| Compound | System | Functional | Remark | Impurity segregation energy at the most favourable site with respect to a substitutional lattice site in bulk TiSi₂ (negative = exothermic) [eV] |
|---|---|---|---|---|
| Ru substituting for Ti at the (131) twin boundary in C54 TiSi2 | one solute atom per 0.73 nm², with a the shortest axis and c the longest | r²SCAN | not checked against measurements | -0.26 |